Computed values

Task: estimate the PBEsol result for a (100)-oriented tetragonal Ga4P3Sb surface (space group I-42m, no. 121) (slab thickness = 8.4 Å).
Answer: nearest-neighbor distance averaged over all atoms 2.380 Å, height difference between the highest and lowest nuclei in the film 6.591 Å and shortest interatomic distance 2.320 Å

Q: What does r2SCAN give for a (100) slab of tetragonal nickel monotelluride (NiTe) (space group I4/m, no. 87) (slab thickness = 4.5 Å)?
A: The nearest-neighbor distance averaged over all atoms is 2.435 Å, the height difference between the highest and lowest nuclei in the film is 2.794 Å and the shortest interatomic distance is 2.357 Å.

Task: estimate the r2SCAN result for the (100) surface of TaMo3CN (space group Imm2) (6.4 Å film).
Answer: nearest-neighbor distance averaged over all atoms 2.076 Å, height difference between the highest and lowest nuclei in the film 4.732 Å and shortest interatomic distance 2.006 Å

Q: What does r2SCAN give for a (11-20)-oriented trigonal Mo2N4TiV surface (space group P3m1, no. 156) (slab thickness = 5.6 Å)?
A: The nearest-neighbor distance averaged over all atoms is 1.975 Å, the height difference between the highest and lowest nuclei in the film is 4.143 Å and the shortest interatomic distance is 1.868 Å.

Task: estimate the r2SCAN result for a (11-20)-oriented trigonal Al6CuPt3 surface (space group P3m1, no. 156) (slab thickness = 6.3 Å).
Answer: nearest-neighbor distance averaged over all atoms 2.496 Å, height difference between the highest and lowest nuclei in the film 4.326 Å and shortest interatomic distance 2.433 Å

Q: What does HSE06 give for a (11-20)-oriented rhombohedral BaBrPSr surface (space group R3m, no. 160) (slab thickness = 9.0 Å)?
A: The nearest-neighbor distance averaged over all atoms is 3.003 Å, the height difference between the highest and lowest nuclei in the film is 6.838 Å and the shortest interatomic distance is 2.914 Å.

Task: estimate the r2SCAN result for a (100)-oriented tetragonal Ag2BaInMg surface (space group I-4m2, no. 119) (slab thickness = 6.8 Å).
Answer: nearest-neighbor distance averaged over all atoms 2.934 Å, height difference between the highest and lowest nuclei in the film 4.451 Å and shortest interatomic distance 2.775 Å

Q: What does r2SCAN give for a (11-20)-oriented hexagonal CaGe2LaPd4 surface (space group P-6m2, no. 187) (slab thickness = 4.3 Å)?
A: The nearest-neighbor distance averaged over all atoms is 2.533 Å, the height difference between the highest and lowest nuclei in the film is 2.452 Å and the shortest interatomic distance is 2.435 Å.

Q: What does r2SCAN give for the (100) surface of VO2 (space group P-1) (13.8 Å film)?
A: The nearest-neighbor distance averaged over all atoms is 1.734 Å, the height difference between the highest and lowest nuclei in the film is 12.02 Å and the shortest interatomic distance is 1.664 Å.

Q: What does r2SCAN give for a (11-20)-oriented rhombohedral CHfSZr surface (space group R3m, no. 160) (slab thickness = 8.4 Å)?
A: The nearest-neighbor distance averaged over all atoms is 2.282 Å, the height difference between the highest and lowest nuclei in the film is 7.284 Å and the shortest interatomic distance is 2.137 Å.

Task: estimate the PBEsol result for a (110)-oriented rocksalt dysprosium monosulfide surface (slab thickness = 3.9 Å) (remark: not the ground state).
Answer: nearest-neighbor distance averaged over all atoms 2.636 Å, height difference between the highest and lowest nuclei in the film 2.136 Å and shortest interatomic distance 2.636 Å

Q: What does r2SCAN give for a (100)-oriented monoclinic GeNi5 surface (space group C2/m, no. 12) (slab thickness = 11.0 Å)?
A: The nearest-neighbor distance averaged over all atoms is 2.407 Å, the height difference between the highest and lowest nuclei in the film is 9.677 Å and the shortest interatomic distance is 2.354 Å.

Q: What does HSE06 give for a (110)-oriented beta-dicobalt diphosphate surface (slab thickness = 5.0 Å)?
A: The nearest-neighbor distance averaged over all atoms is 1.620 Å, the height difference between the highest and lowest nuclei in the film is 3.930 Å and the shortest interatomic distance is 1.513 Å.

Q: What does PBEsol give for a (100)-cut slab of Sc3SeSi (thickness ≈ 15 Å, indices referred to the ordered cell, Fe substituted for the outermost Sc)?
A: The nearest-neighbor distance averaged over all atoms is 2.556 Å, the thickness d from the bottommost to the topmost atom is 12.86 Å and the substituent–host nearest-neighbor distance in the film is 2.297 Å.

Q: What does r2SCAN give for a (10-10)-oriented rhombohedral SeSiY2 surface (space group R-3m, no. 166) (slab thickness = 4.7 Å)?
A: The nearest-neighbor distance averaged over all atoms is 2.818 Å, the height difference between the highest and lowest nuclei in the film is 3.918 Å and the shortest interatomic distance is 2.756 Å.

Q: What does r2SCAN give for a (111)-oriented cubic Rh3Sn surface (space group Pm-3m, no. 221) (slab thickness = 11.3 Å)?
A: The nearest-neighbor distance averaged over all atoms is 2.710 Å, the height difference between the highest and lowest nuclei in the film is 9.243 Å and the shortest interatomic distance is 2.685 Å.